DFT results

When a surface Si atom (bonded to 4 Ni and Si, and to O of the adsorbate; 0.1 Å above the adsorbate-free surface's top heavy atom) beside reacted AlMe2(OiPr) (split into C4H10AlO (on Ni and Si) and CH3 (on Si)) on pristine (010) facet of Pnma NiSi (smallest lattice constant b) (surface coverage 0.44 nm⁻²) is calculated with r2SCAN on r2SCAN+rVV10 geometries (remark: the thin slab distorts; the surface is metastable, as it has a lower form; other products may be lower), the Si Bader charge (ground state) is 0.91 e and the final-state Bader charge of Si, including the core-hole charge is 0.22 e.
When the reaction [C5H7O2]* + Ru(C6H6)(chd) → [C5H7O2]Ru(C6H6)* + chd (Ru(C6H6)(chd) = (benzene)(1,3-cyclohexadiene)ruthenium) at a full inhibitor layer of acetylacetone (enol) (bound by Hacac → C5H7O2* + ½ H2; 3.4 per nm²) on clean TiN(100) surface (1.78 nm² supercell) is calculated with optB88-vdW//r2SCAN+rVV10 (remark: not checked against measurements; from a constrained structure, not a true saddle), the energy of the transition state with respect to the separated reactants is 4.64 eV.